Within RPBE//r2SCAN+rVV10, the reaction MoOF4 → MoOF3* + F* on clean W(110) surface (1.13 nm² cell) (remark: not checked against measurements; other bonds change too) is found to have a reaction energy (from the separated reactants to the adsorbed products) of -2.75 eV. The reaction Cl* + H* → HCl(g) (recombinative desorption) with one atom from each of two neighbouring top atoms that aren't dimerised (SiH-Cl and SiH-H) on otherwise H-covered Si(001)-2×1, strained by +1.5% in its plane (2.44 nm² cell) was studied in ωB97M-V//r2SCAN+rVV10 (remark: not checked against measurements), where its reaction energy (to the separated products) equals 1.06 eV, its reaction energy (to the adsorbed products, before desorption) equals 0.90 eV and its desorption energy of the gaseous product equals 0.15 eV. Within optB88-vdW//rev-vdW-DF2, the reaction Al(C2H5)(Cp)* → Al(Cp)* + C2H5* on Al/Sc-terminated Al3Sc(111) (remark: this method puts whole depositions too far uphill) is found to have a reaction energy (each species adsorbed separately) of 0.02 eV. the dissociation step *CH2CNCH2 → *CH2CN + *CH2 on the (111) facet of Cu was studied in rev-vdW-DF2 (remark: not checked against measurements), where its reaction energy (each species adsorbed separately) equals 0.69 eV.